Within DFT (LDA), the (101) surface of Mg-Ni compound Mg₂Ni (space group I4/mcm, tetragonal) (7.9 Å thin film) is found to have a surface formation energy of 1.22 J m⁻². A neutral silver vacancy (next to 12 Ag) in Ag-In compound Ag₃In (space group P-3m1, trigonal) (supercell size: 36 atoms, chemical potential limit: Ag-rich) was studied in DFT (r2SCAN), where its defect formation enthalpy ΔHf equals 1.00 eV.